| formula | space group | system | functional | remark | result |
|---|---|---|---|---|---|
| ReB3 | P-6m2 | (10-10) surface, slab: large | RPBE | - | adsorption energy of atomic carbon at the GGA-RPBE level 1.51 eV; adsorption energy of atomic oxygen at the GGA-RPBE level -0.51 eV; ΔE_C* − ΔE_O* (RPBE) 2.01 eV |
| tetragonal NiLaGe | I41md | (112)-oriented surface | RPBE | - | adsorption energy of atomic carbon at the GGA-RPBE level 2.45 eV |
| orthorhombic GaNiY | Pnma | (101)-oriented surface | RPBE | - | adsorption energy of atomic carbon at the GGA-RPBE level 1.76 eV; CH3 adsorption energy (RPBE) 0.35 eV; RPBE-calculated ΔE_ads(C) − ΔE_ads(CH3) 1.42 eV |
| cubic Zn16SiTe15 | I-43m | (110)-oriented surface | RPBE | relaxed again to a volume 8% larger than its try's | adsorption energy of atomic carbon at the GGA-RPBE level 2.47 eV |
| tetragonal AlNi5P | P4/mmm | slab: large | RPBE | +0.88 eV on another face | adsorption energy of atomic carbon at the GGA-RPBE level 1.99 eV |
| half-Heusler SnPtSc | - | (111)-oriented surface | RPBE | - | adsorption energy of atomic carbon at the GGA-RPBE level 3.35 eV; CH3 adsorption energy (RPBE) 0.48 eV; RPBE-calculated ΔE_ads(C) − ΔE_ads(CH3) 2.87 eV |
| orthorhombic GaSr2 | Pnma | (100)-oriented surface | RPBE | - | adsorption energy of atomic carbon at the GGA-RPBE level 2.38 eV |
| tetragonal Bi17IrMg18CaNa17 | P4mm | (001)-oriented surface | RPBE | relaxed again to a volume 8% larger than its try's | adsorption energy of atomic carbon at the GGA-RPBE level 2.19 eV |
| tetragonal NbRu2Ge | I4/mmm | (112)-oriented surface, slab: large | RPBE | - | adsorption energy of atomic carbon at the GGA-RPBE level 2.06 eV; adsorption energy of atomic oxygen at the GGA-RPBE level -0.77 eV; ΔE_C* − ΔE_O* (RPBE) 2.83 eV |
| rhombohedral Sn4AuNi2 | R-3m | (0001)-oriented surface | RPBE | - | adsorption energy of atomic carbon at the GGA-RPBE level 3.72 eV |
| cubic PbPd2Ho | Fm-3m | (110)-oriented surface | RPBE | - | adsorption energy of atomic carbon at the GGA-RPBE level 3.04 eV; CH3 adsorption energy (RPBE) 0.96 eV; RPBE-calculated ΔE_ads(C) − ΔE_ads(CH3) 2.08 eV |
| TiFe40Zn7 | Cm | (001) surface | RPBE | - | adsorption energy of atomic carbon at the GGA-RPBE level 3.19 eV; adsorption energy of atomic oxygen at the GGA-RPBE level -0.77 eV; ΔE_C* − ΔE_O* (RPBE) 3.96 eV |
| orthorhombic Zn3Ru5Mo2 | Cmcm | (001)-oriented surface | RPBE | - | adsorption energy of atomic carbon at the GGA-RPBE level 2.92 eV |
| tetragonal ZnCuNi2 | P4/mmm | (001)-oriented surface, slab: large | RPBE | - | adsorption energy of atomic carbon at the GGA-RPBE level 0.91 eV; adsorption energy of atomic oxygen at the GGA-RPBE level -0.10 eV; ΔE_C* − ΔE_O* (RPBE) 1.01 eV |
| TaPt27Au17B6 | P3m1 | (0001) surface, slab: large | RPBE | relaxed again to a volume 9% larger than its try's | adsorption energy of atomic carbon at the GGA-RPBE level 3.66 eV; CH3 adsorption energy (RPBE) 1.09 eV; RPBE-calculated ΔE_ads(C) − ΔE_ads(CH3) 2.56 eV |
| monoclinic GaNiLa | P21/c | (100)-oriented surface | RPBE | - | adsorption energy of atomic carbon at the GGA-RPBE level 2.50 eV; CH3 adsorption energy (RPBE) 0.37 eV; RPBE-calculated ΔE_ads(C) − ΔE_ads(CH3) 2.13 eV |